Calculated properties

Within r2SCAN+rVV10, an S atom (bonded to C, and to Si and Ti of the surface) of intact adsorbed COS on bare C54-TiSi2(001) (coverage 0.64 per nm²) (remark: the thin slab distorts; the surface is metastable, as it has a lower form; partly dissociated, with a bond stretched by over 18%) is found to have a bond length S-C of 1.88 Å, a bond length S-Si (to the surface) of 2.24 Å, a bond length S-Ti (to the surface) of 2.53 Å and a height above the adsorbate-free surface's top heavy atom of 1.8 Å.